First-principles data

According to r2SCAN, Cu₆InSn (P-6m2) ((0001) biaxial strain, ε = +1.5%) has a lattice constant a of 5.580 Å, a unit cell dimension c of 4.226 Å, a calculated density of 8.959 g/cm3, a mean nearest-neighbour (NN) spacing of 2.618 Å, a shortest Cu–X distance (X in the first shell) of 2.578 Å and a longest Cu–neighbour distance in the first coordination sphere of 3.002 Å.
At the HSE06 level, Cd₄AsSe₂I (Aem2) shows an E_f of -0.6 eV/atom.
According to r²SCAN+rVV10, C₅H₄N₂O₃Se₂ (P-1) (at a pressure of 1.5 GPa) has a calculated smallest valence-to-conduction band gap at the same k-point of 2.326 eV.
According to PBEsol, Fe₆GaTl (P4/mmm) ((001) biaxial strain, ε = +1.5%) has a strain energy of 2.313 meV atom⁻¹ and a ⟨σ∥⟩ (tension positive) of 1.963 GPa.
At the HSE06 level, Tl₂RuCl₂Br₄ (C2/m) ((010) biaxial strain, ε∥ = -2.25%, ε⊥ = 0) shows a maximum atom-resolved spin moment of 1.606 μ_B.
According to LDA, CoRhAl (F-43m) (on the lattice of CoCuAl) has a density of electronic states g(E) within roughly 0.2 eV on either side of the Fermi level of 0.790 states/eV per atom, an avg. Fermi velocity vF of 3.298 10⁵ m/s, a degree of spin polarisation around EF of -55.94 % and a maximum atom-resolved spin moment of 1.479 μ_B.
At the PET-OMat-S (machine-learned potential) level, Os₃Si (Fm-3m) shows a C11 of 189.6 GPa, a C12 of 338.9 GPa and a C44 of -156.2 GPa.
At the WC level, Li2CdSTe (P3m1) shows a hole effective mass (harmonic mean over directions) of 0.343 m₀.
According to r2SCAN, Ge3Sn2SeTe4 (Cm) has an effective mass of electrons of 0.18 m₀.
According to HSE06, Cu2CdGeS4 (Pmn21) (at 12 GPa) has a photon energy at which the absorption coefficient reaches 10 μm⁻¹ of 3.720 eV, a reflectance (589 nm) of 20.21 %, a n at 589 nm of 2.634, an imaginary part of the refractive index at 589 nm of 0.000, a n at 193 nm of 2.593 and an imaginary part of the refractive index at 193 nm of 1.491.
According to AM05, Mg₄MnCd₃S₄Te₄ (Cm) (uniaxial [010] strain of +1.5%) has a maximum atom-resolved spin moment of 4.434 μ_B.
At the HSE06 level, HfTi₂C₂ (P3m1) (at a pressure of 2.5 GPa) shows a calculated energy band gap of 0.0 eV.